Simulation summary

Within r2SCAN+U, Rb5LiNiSi2O8 (#15) is found to have a mean on site force constant (Rb) of 42 N/m, a mean on site force constant (Li) of 96 N/m, a mean on site force constant (Ni) of 337 N/m, a mean on site force constant (Si) of 729 N/m and a mean on site force constant (O) of 254 N/m.
Within r2SCAN + SOC, conduction-band electrons in luzonite-type In3GaAs4 (#215) (remark: The undoped crystal's own electrons and holes change the coefficient by 10 μV/K or more up to 10¹⁸ per cm³ at 600 K and up to 10¹⁸ at 900 K, and the second set's often at heavier doping and lower temperature too. Those values hang on the gap, and on giving electrons and holes the same relaxation time. r2SCAN usually makes a gap too narrow. HSE06 gives these bands a gap of 0.48 eV) is found to have a Seebeck coefficient at 300 K (doping 1e+18 per cm³) of -79 μV/K and a Seebeck coefficient at 300 K (doping 1e+19 per cm³) of -33 μV/K.
Ba2CaCuCr2F14 (C2/c) was studied in r2SCAN+U and HSE06, where its highest polar longitudinal frequency equals 626 cm-1.
Sr3Al4O9 (#2) was studied in r²SCAN, where its rms displacement at 298 K (O, a) equals 0.099 Å, its rms displacement at 298 K (O, b) equals 0.094 Å and its rms displacement at 298 K (O, c) equals 0.096 Å.
Within r²SCAN, PdAg2 (C2/m) is found to have a resistivity rise at 300 K of 0.35 % per K, a resistivity at 77 K of 0.35 μΩ cm, a resistivity of 8nm wire along best of three axes at 300 K of 8.2 μΩ cm, a current weighted mean free path at 300 K of 56 nm, a Drude lifetime at 300 K of 53 fs and an electronic thermal conductivity by Wiedemann Franz at 300 K of 360 W/(m K).
Within r2SCAN+U and HSE06, Mg2MnSbO6 (#1) is found to have a static dielectric constant of 11.5.
CaAg2ZnF8 (#2) was studied in r2SCAN and HSE06, where its strongest infrared line equals 373 cm-1, its strongest infrared line's intensity equals 866 km/mol, its total infrared intensity equals 3086 km/mol and its highest polar longitudinal frequency equals 553 cm-1.
Ca4Al2Si2O11 (C2) was studied in r²SCAN, where its mean phonon frequency (Ca) equals 211 cm-1, its mean phonon frequency (Al) equals 421 cm-1, its mean phonon frequency (Si) equals 597 cm-1 and its mean phonon frequency (O) equals 470 cm-1.
Within r²SCAN, lapieite (CuNiSbS3) is found to have a highest polar longitudinal frequency of 362 cm-1.
Cr(SeO3)F (#2) (at 600 K) was studied in r2SCAN+U, where its lattice thermal conductivity within one 100 nm grain (a) equals 3.2 W/(m K), its lattice thermal conductivity within one 100 nm grain (b) equals 3.5 W/(m K) and its lattice thermal conductivity within one 100 nm grain (c) equals 3.5 W/(m K).
Within r2SCAN+U, SrLaFeO4 (#107) (remark: without LO-TO splitting) is found to have a highest zone-center phonon of 627 cm⁻¹.
Within r²SCAN, cubic K2LiAlF6 is found to have a vibrational free energy (50 K) of 53 meV/atom, a vibrational free energy (100 K) of 51 meV/atom, a vibrational free energy (200 K) of 41 meV/atom, a vibrational free energy (298 K) of 21 meV/atom, a vibrational free energy (600 K) of -77 meV/atom and a vibrational free energy (1000 K) of -265 meV/atom.